HISS predicts that interstitial nitrogen near the interface of SiO$_2$ on Si$_3$N$_4$ (z = 5.9 Å into a-Si$_3$N$_4$ (z = 0 at interface 1), nearest bonded atoms 3 Si at q = +1 and 3 Si at q = -1) (remark: one site in one model; the defect moves or rebonds away from this site; the same calculation in HSE06 missed its lab check) has a (+1/0) charge transition level above the a-Si$_3$N$_4$ VBM of 1.21 eV.